formula	symmetry	method	result	experimental value
hashemite (barium chromate)	-	r2SCAN+U	density 4.55 g/cm³; energy above competing phases -171 meV/atom	density 4.498 g/cm³ (293 K)
trigonal V$_2$CdC	P$\bar{3}$m1, no. 164	r²SCAN	density 7.03 g/cm³; energy above competing phases 43 meV/atom; cohesive energy 4.89 eV/atom; states at Fermi level 0.48 per eV per atom	-
tetragonal Ru$_3$Al$_2$Te	P4/nmm, no. 129	r²SCAN	density 7.62 g/cm³; energy above competing phases 190 meV/atom; cohesive energy 5.11 eV/atom; states at Fermi level 0.87 per eV per atom	-
tetragonal TiMoSe	P4/nmm, no. 129	rev-vdW-DF2	density 7.06 g/cm³; energy above competing phases 74 meV/atom; states at Fermi level 0.44 per eV per atom	-
tetragonal Ta$_4$VC$_5$	I4/m, no. 87	revTPSS	density 13.01 g/cm³; states at Fermi level 0.41 per eV per atom	-
tetragonal BaLaPd$_2$	P4/mmm, no. 123	r²SCAN	density 7.53 g/cm³; energy above competing phases 20 meV/atom; cohesive energy 4.24 eV/atom; states at Fermi level 0.57 per eV per atom	-
Be4PoSe3	Pmn21	r2SCAN+rVV10	density 5.29 g/cm³; energy above competing phases 65 meV/atom; cohesive energy 3.93 eV/atom	-
orthorhombic RaIrAl$_4$	Pmma, no. 51	r²SCAN	density 6.43 g/cm³; energy above competing phases 37 meV/atom; cohesive energy 4.36 eV/atom; states at Fermi level 0.36 per eV per atom	-
MnNb7S16	Pmma	r2SCAN+rVV10	density 4.38 g/cm³; energy above competing phases 50 meV/atom; cohesive energy 5.32 eV/atom; states at Fermi level 0.43 per eV per atom	-
monoclinic TaNb$_5$O$_8$(PO$_4$)$_4$F$_2$	P2$_1$/c, no. 14	r2SCAN+rVV10	density 3.84 g/cm³; energy above competing phases 29 meV/atom; cohesive energy 6.32 eV/atom	-
tetragonal Eu$_4$MgC$_3$P$_2$	I$\bar{4}$m2, no. 119	r²SCAN	density 5.92 g/cm³; energy above competing phases 157 meV/atom; cohesive energy 4.62 eV/atom; states at Fermi level 0.43 per eV per atom	-
trigonal Na$_6$SeS$_5$	P31m, no. 157	r2SCAN+rVV10	density 2.34 g/cm³; energy above competing phases 14 meV/atom; cohesive energy 3.07 eV/atom	-
orthorhombic Y$_3$Pt$_2$Ga$_9$	Immm, no. 71	r²SCAN	density 8.33 g/cm³; energy above competing phases 11 meV/atom; cohesive energy 4.28 eV/atom; states at Fermi level 0.28 per eV per atom	-
trigonal Sr$_2$Bi$_2$Se$_5$	P$\bar{3}$m1, no. 164	r2SCAN+rVV10	density 6.13 g/cm³; energy above competing phases 35 meV/atom; cohesive energy 3.76 eV/atom	-
rhombohedral Zr$_3$Pd$_2$N$_2$	R$\bar{3}$m, no. 166	PBEsol	density 8.48 g/cm³; energy above competing phases 241 meV/atom; states at Fermi level 0.84 per eV per atom	-
orthorhombic Rb$_2$BaAu$_4$	Immm, no. 71	r²SCAN	density 7.98 g/cm³; energy above competing phases 44 meV/atom; cohesive energy 2.95 eV/atom; states at Fermi level 0.39 per eV per atom	-
orthorhombic lithium orthosilicate	Cmcm, no. 63	r²SCAN	density 2.48 g/cm³; energy above competing phases -33 meV/atom; cohesive energy 5.03 eV/atom	Li4SiO4 (P21/m): density 2.39 g/cm³ (theoretical density)
Li2Mo3Se4	R-3	r²SCAN	density 6.03 g/cm³; energy above competing phases 22 meV/atom; cohesive energy 4.22 eV/atom	-
ε-iron monosilicide	-	r²SCAN	density 6.36 g/cm³; cohesive energy 4.94 eV/atom; states at Fermi level 0.326 per eV per atom	density 6.1 g/cm³ (300 K)
hexagonal Ni$_3$In$_2$Ge	P6/mmm, no. 191	r²SCAN	density 8.25 g/cm³; energy above competing phases 74 meV/atom; cohesive energy 3.94 eV/atom; states at Fermi level 0.43 per eV per atom	-
ZnInAlSnN4	Pc	r2SCAN+rVV10	density 6.10 g/cm³; energy above competing phases 5 meV/atom; cohesive energy 4.37 eV/atom	-
AgAsO3	Fd-3m	r²SCAN	density 6.79 g/cm³; energy above competing phases 67 meV/atom; cohesive energy 3.77 eV/atom	-
rhombohedral BaMo$_6$O$_{12}$	R$\bar{3}$, no. 148	r²SCAN	density 6.31 g/cm³; energy above competing phases 41 meV/atom; cohesive energy 5.83 eV/atom	-
zinc-blende gallium arsenide	F$\bar{4}$3m, no. 216	r²SCAN	density 5.27 g/cm³; energy above competing phases -450 meV/atom; cohesive energy 3.30 eV/atom	density 5.317 g/cm³ (zincblende, 300 K), cohesive energy 3.17 eV per atom
tetragonal W$_5$Ge$_3$	P4/mmm, no. 123	r²SCAN	density 14.28 g/cm³; energy above competing phases 275 meV/atom; cohesive energy 6.16 eV/atom; states at Fermi level 0.48 per eV per atom	-
1T-TiTe2	P-3m1	r2SCAN+D4	density 6.06 g/cm³; states at Fermi level 0.414 per eV per atom	density 6.28 g/cm³
hexagonal BaAc$_2$Al$_2$TiO$_9$	P6$_3$/mmc, no. 194	r²SCAN	density 7.63 g/cm³; energy above competing phases 30 meV/atom; cohesive energy 6.61 eV/atom	-
LaPaO4	I41/amd	r²SCAN	density 8.56 g/cm³; energy above competing phases 36 meV/atom; cohesive energy 7.56 eV/atom	-
rhombohedral Ge$_3$As$_2$Te$_6$	R3m, no. 160	rev-vdW-DF2	density 6.15 g/cm³; energy above competing phases 4 meV/atom	Ge3As2Te6 (trigonal, R-3m): density 6.29 g/cm³ (X-ray density)
rhombohedral Gd$_2$VO$_2$Se$_2$	R$\bar{3}$m, no. 166	r²SCAN	density 7.21 g/cm³; energy above competing phases 7 meV/atom	-
triclinic Sr$_{16}$UTa$_6$TcO$_{24}$N$_8$	P1, no. 1	r²SCAN	density 6.61 g/cm³; energy above competing phases 66 meV/atom; cohesive energy 6.16 eV/atom	-
triclinic Ge$_{16}$IF$_{31}$	P1, no. 1	r2SCAN+D4	density 3.73 g/cm³	-